Calculated properties

Crystal & Symmetry & Case & Theory & Remark & Result \\
\hline
the first intermediate in the aqueous cleavage of the Si-N bond of SiF3-NHSi(CH3)3 (a cluster model of SiCN) by acid hydrolysis with H3O⁺ & - & 3 further explicit waters, etchant at 1 mol/L, associative path; at this point: adduct & B3LYP-D4/C-PCM & - & silicon–nitrogen separation along the bond to the leaving group 1.717 Å; Si–O distance to the incoming group 1.972 Å; new bond–leaving group bond angle 87 deg \\
amorphous In-Ga-Zn oxide (In:Ga:Zn = 1:3:6) & - & Zn atom (bonded to 4 O; 2.65 Å from the defect) at interstitial H (charge +1; as a hydroxyl; nearest metals Zn at 2.3 Å, Zn at 2.4 Å, Zn at 2.5 Å, Zn at 2.6 Å and In at 2.8 Å) & HSE06 on r²SCAN geometries & such values missed their lab check; a learned potential made the glass; includes a lasting rearrangement of the glass & nuclear quadrupole coupling constant C_Q of ⁶⁷Zn 19.1 MHz \\
gas-phase OA reaction Rh(C2H4)2(acac) + H2S ⟶ RhH(C2H4)2(acac)(SH) & - & acac: acetylacetonate & PBE0-D3(BJ)//ωB97X-D3(BJ) & the same calculation in ωB97M-V missed its lab check on transition metals' reaction enthalpies & heat of reaction ΔH at 298 K 15.3 kJ mol⁻¹ \\
unbroken Si-N bond near the Si4O5N2-on-Si(001) interface & - & 0.9 Å into the Si from interface 1, total charge 0, reaction: Si-N + H2O → Si-OH + H-N & r²SCAN + transition-state theory with a kT/h prefactor & one path at one site in one model; an end point may not be fully relaxed; not checked against measurements & log10 of the forward rate constant (s⁻¹) from the ZPE-corrected barrier at 125 °C -34.0; log10 of the forward rate constant (s⁻¹) from the ZPE-corrected barrier at 400 °C -14.6; log10 of the ZPE-corrected reverse rate constant in s⁻¹ at 125 °C -15.0; log10 of the ZPE-corrected reverse rate constant in s⁻¹ at 400 °C -3.4 \\
PH3 adsorbed on bare amorphous HfO2 & - & coverage 0.84 per nm², intact & rev-vdW-DF2//r²SCAN+rVV10 & not checked against measurements; one small patch, and a learned potential made the glass & adsorption energy (negative if bound) -0.98 eV \\
amorphous SiO2 slab bearing 4.1 OH per square nanometer of surface & - & band of the rock of CH3 bonded to N (mixed with the rock of CH3 bonded to C; rock of CH2 bonded to C and N; the higher in wavenumber of 2 such; one mode per cell) at the reacting site after the step (O)2Hf(NEtMe)2* + H2O → (O)2Hf(NEtMe)(OH)* + HNEtMe (earlier: Hf(NEtMe)4 binds at O-H and loses NEtMe as HNEtMe, then the grafted group loses NEtMe as HNEtMe to another O-H), A_cell = 1.5 nm² & r²SCAN+rVV10 & one small patch, and a learned potential made the glass; the product may have lower forms & proportion of the band due to the named motion 29 % \\
reaction of TaBr5 with H2O2 to form Ta(OOH)Br4 and HBr in the gas phase & - & - & transition-state theory with Eckart tunneling on ωB97M-V//ωB97X-D3(BJ) & this method missed its lab check on rates & log10 of the high-pressure-limit rate constant (cm³ molecule⁻¹ s⁻¹) at 100 °C -16.3; log10 of the high-pressure-limit rate constant (cm³ molecule⁻¹ s⁻¹) at 200 °C -15.8; log10 of the high-pressure-limit rate constant (cm³ molecule⁻¹ s⁻¹) at 300 °C -15.5; log10 of the high-pressure-limit rate constant (cm³ molecule⁻¹ s⁻¹) at 400 °C -15.2 \\
H-covered Ge(001)-2×1 & - & reaction Ga(CH3)3(g) + H* → Ga(CH3)2* + CH4(g) (exchange with a surface group; the two bonds swap partners) at a surface Ge atom, 2.56 nm² cell & RPBE//r²SCAN+rVV10 & not checked against measurements & activation barrier from the adsorbed state 0.92 eV; ETS relative to separated reactants 1.19 eV; reverse reaction barrier relative to the adsorbed product state 1.80 eV; overall reaction barrier, maximum energy rise from any state to a subsequent state, including product desorption 1.19 eV \\
W & Im-3m & ordered alloy with S on 1 of 16 W sites, neutral W15S cell of symmetry P4mm, in tension along [100], other stresses relaxed & r2SCAN & the cell distorts with no load, and only one orientation of that was followed & volume strain εV in tension at ε = 1% 0.5 %; volume strain εV in tension at ε = 2.5% 1.1 %; volume strain εV in tension at ε = 5% 2.3 %; volume strain εV in tension at ε = 7.5% 3.4 %; volume strain εV in tension at ε = 8.8% 3.8 %; volume strain εV in tension at ε = 10% 4.3 % \\
α-Al2O3 & R-3c & Ca on Al's site, charge +1, spin 1, about C1 symmetry, nucleus: Al with 6 O at 1.80 to 2.05 Å, 2.0 Å from the atom with the most spin, mean of 2 alike & r²SCAN on HSE06 geometries & the isotropic part lacks core polarization & isotropic component of the aluminum-27 hyperfine interaction -6.53 MHz; b(²⁷Al) = (A∥ − A_iso)/2 -0.30 MHz \\
hexagonal La2O3 & P-3m1 & F on O's site next to Ge on La's site, charge +1, spin 1/2, on the O site with 6 La at a mean 2.73 Å, about Cs symmetry & DD-PBE0 on HSE06 geometries & this charge is never the stable one & combined contribution of all fluorine atoms to the net spin magnetisation 0.02 electrons; combined contribution of all germanium atoms to the net spin magnetisation 0.42 electrons; combined contribution of all lanthanum atoms to the net spin magnetisation 0.06 electrons; combined contribution of all oxygen atoms to the net spin magnetisation 0.50 electrons \\
Al(CH3)3 adsorbed on Mo(110) with an O precoverage of 10.7 nm⁻² & - & lateral cell area: 1.12 nm² & RPBE//rev-vdW-DF2 & the same calculation in rev-vdW-DF2 missed its lab check on clean surfaces; an adsorbed state may be short-lived; it may split as it lands; the layer has a lower arrangement that the search missed & adsorption energy E_ads (negative = bound) -0.22 eV \\
gas-phase reaction [Zr(SiH3)4]2 → 2 Zr(SiH3)4 & - & - & a collision-limit estimate on ωB97M-V//PBE0-D3(BJ) & not checked against measurements; unsure, as CCSD(T) disagrees; a species has a lower, rearranged form & log10 of the upper-bound first-order rate constant (s⁻¹) in the high-pressure limit at 200 °C -21.2; log10 of the upper-bound first-order rate constant (s⁻¹) in the high-pressure limit at 300 °C -13.3; log10 of the upper-bound first-order rate constant (s⁻¹) in the high-pressure limit at 400 °C -7.8 \\
C-type Y2O3 & - & defect pair of Y-site Hf and the H interstitial (Hf_Y–H_i), charge -1, spin 1/2, on the Y site with 6 O at a mean 2.28 Å, about C1 symmetry, nucleus: Y with 6 O at 2.23 to 2.45 Å, with the most spin & DD-PBE0 on HSE06 geometries & hardly checked against measurements for such a metal; the orbital term is left out, and may be large; the isotropic part lacks core polarization & ⁸⁹Y isotropic hyperfine coupling constant -35.5 MHz; A_dip(⁸⁹Y) (A∥ = A_iso + 2A_dip) -3.78 MHz \\
amorphous Al2O3 capped with amorphous ZrO2 & - & O atom (bonded to 3 Al at 1.72 to 1.82 Å; 2.3 Å from the defect's centre; 2.6 Å into the amorphous Al2O3 from the interface) at an O vacancy (charge 0; 4.2 Å into the amorphous Al2O3 from the interface) in a stack & PBEsol ΔSCF on HSE06 geometries & atoms' shifts narrowly missed their lab check; one small model of the interface; includes this model's interface dipole & ΔBE(O 1s) vs. the interior mean of defect-free amorphous ZrO2 0.99 eV; initial-state O 1s CLS vs. the mean line of the defect-free a-ZrO2 interior -0.07 eV; total minus initial-state O 1s BE shift, both measured from the mean line inside the amorphous ZrO2 with the defect absent 1.06 eV \\
otherwise bare (001) surface of tetragonal β-Mo2N-type W2N with adsorbed BCl3 & - & molecular adsorption, coverage 0.68 nm⁻² & r²SCAN+rVV10 & the surface is metastable, as it has a lower form & net Bader charge of the adsorbate -1.00 e; ΔWF on adsorption 0.48 eV \\
gaseous Co(CO)2(NO)(SMe2) & - & name: dicarbonyl(dimethyl sulfide)(nitrosyl)cobalt & ωB97X-D3(BJ) & - & zero-point energy 2.767 eV \\
reaction Si(OH)3-Si(SiH3)3 + H2O (Si-Si cleavage, aqueous, Si cluster model) & - & 3 additional explicit water molecules, pure water, associative pathway, not the lowest one found & ωB97M-V/C-PCM//B3LYP-D4 & this method missed its lab check & Gibbs free energy barrier at 25 °C (largest rise from the reactants or any preceding minimum) 79.1 kJ mol⁻¹ \\
CH3(ad) on a Rh(111) slab preloaded with 1.9 C5H4Et groups per nm² & - & lateral cell area: 1.57 nm² & optB88-vdW//rev-vdW-DF2 & the same calculation in rev-vdW-DF2 missed its lab check on clean surfaces; the clean surface's cell may differ in width & change in adsorbate binding energy from the clean surface (positive = weakened, negative = strengthened) 0.01 eV \\
nitrided SiO2 on Si(001) & - & N atom (bonded to 3 Si at 1.72 to 1.76 Å; 2.7 Å from the defect's centre; 0.3 Å into the amorphous SiO2 from the interface) at a regular Si-Si bond with added NH (charge 0; 0.8 Å into the Si from the interface) in a stack & PBEsol ΔSCF on HSE06 geometries & atoms' shifts narrowly missed their lab check; one small model of the interface & ΔEB(N 1s) relative to the same atom in the defect-free system -0.09 eV; initial-state part of the defect-induced N 1s BE shift (same atom, with vs. without the defect) -0.19 eV; final-state contribution to the N 1s core-level shift relative to the same atom without the defect 0.10 eV \\
the gas-phase protolysis MoI4 + HN(CH3)2 → Mo(N(CH3)2)I3 + HI & - & - & transition-state theory with Eckart tunneling on ωB97M-V//ωB97X-D3(BJ) & this method missed its lab check on rates & log10 of the high-pressure-limit rate constant (cm³ molecule⁻¹ s⁻¹) at 100 °C -18.2; log10 of the high-pressure-limit rate constant (cm³ molecule⁻¹ s⁻¹) at 200 °C -17.3; log10 of the high-pressure-limit rate constant (cm³ molecule⁻¹ s⁻¹) at 300 °C -16.6; log10 of the high-pressure-limit rate constant (cm³ molecule⁻¹ s⁻¹) at 400 °C -16.1 \\
a shorted capacitor of monoclinic (P21/c) Hf0.5Zr0.5O2 (001) between RuAl(110) electrodes & - & 8 cation planes thick, ordered alloy, clamped to the polar phase's lattice, twofold axis a along the polar phase's long axis, CsCl-type RuAl strained to fit the film, abrupt single-domain model & RPBE on r²SCAN+rVV10 geometries & the same calculation in HSE06 missed its lab check & two-interface average electron barrier Φe 1.14 eV; mean Schottky barrier for holes at the two interfaces 2.80 eV \\
Mo3Al & Pm-3n, cubic & free-standing [110] NW (diameter 0.81 nm), periodic Al6Mo18 cell of 24 atoms, current parallel to the wire, at 300 K & RPBE on rescaled r²SCAN geometries & not checked against measurements; functionals differ widely on its moments; its moments gain little, and may vanish with more k-points & ballistic conductance Gb 2.07 G₀; ballistic conductance per unit area 0.304 ×10¹⁵ S/m²; per-area ballistic conductance ratio (G/A)/(G/A)_bulk 0.622; (σ/τ)/(σ/τ)_bulk at equal constant τ 0.152 \\
bare tetragonal SrTiO3(001), TiO2-ended & - & ordered monolayer of the sulfonic acid C18H38O3S (R-SO3H → RSO3* + H*, R = octadecyl, H* on a surface anion), 2.2 molecules per nm², 2 per cell & r²SCAN+rVV10 on rev-vdW-DF2 geometries & this kind of calculation missed its lab check; such changes were mostly too negative & ΔΦ (vacuum level shift, no band bending) -0.06 eV \\